Within r2SCAN, NbV4Ru5 [P4/mmm] is found to have an average QTAIM charge of Nb of 0.95 e, an average QTAIM charge of V of 1.13 e and an average QTAIM charge of Ru of -1.09 e.
Within r2SCAN, Li3N-type sodium nitride is found to have an electronic density of states at the Fermi level N(EF) of 0.050 per eV per atom.
Within r²SCAN+U, MnPtO4 [P2_1/c] is found to have a main component Vzz of the EFG tensor at Mn of 2.00 ×10²¹ V/m², a quadrupole asymmetry parameter for manganese of 0.26, a magnitude of the Mn quadrupole coupling constant of 16.0 MHz and a frequency of the uppermost Mn NQR line of 4.73 MHz.
Within r²SCAN+rVV10, magnesium indium selenide [P-1] is found to have an In 5s electron count per atom (filled states) of 1.0, an indium 5s band centre (filled states only, valence band top at zero) of -5.76 eV, an In 5p electron count per atom (filled states) of 1.6, a Se 4p electron count per atom (filled states) of 4.7 and a selenium 4p band centre (filled states only, valence band top at zero) of -1.91 eV.